Ni₂B [I4/mcm], Te at the B position (TeB), 1/8 substitution; DFT-PBEsol; substitution energy 3.99 eV
RbBr₂Cl [P-1], Se at the Br position (SeBr) (4-fold site), 1/12 substitution; LC-ωPBE; calculated gap between filled and empty levels 7.335 eV; net spin moment of the cell 1 μB; largest spin moment on one atom 0.479 μB
HfAuAl [P31m], neutral Al-on-Hf antisite (AlHf), supercell size: 27 atoms; DFT-PBEsol; density of states within about 0.4 eV of the Fermi level 0.396 states/eV per atom
Sn₃Ge₇Si₂ [P3m1], neutral missing Ge atom (VGe) (site 2 of 7), supercell size: 36 atoms; vdW-DF-cx; density of states within about 0.4 eV of the Fermi level 0.223 states/eV per atom